W2Al3Ge (Amm2) | PET-OMAD-S (machine-learned potential) | ΔEf: 0.01 eV per atom
RuCo₂Ni₂ (C2/m, No. 12) | GGA-PBEsol | ΔEf: 0.10 eV per atom
LaZn₂GaAl (Imm2, No. 44) | OFR2 (remark: doubtful: it includes the strain energy of another functional's geometry) | ΔEf: -0.53 eV per atom
Hf₆TiN₇ (R3̄m, No. 166) | r²SCAN | ΔEf: -1.88 eV per atom